Crystal	Symmetry	Method	Remark	low-frequency dielectric constant	experiment
MgInSe2I	P2/m	DFT (PBEsol)	doubtful	20.1	-
YAlO3	R-3c	DFT (PBEsol)	-	56.5	YAlO3 (Pnma): static permittivity 16 (298 K)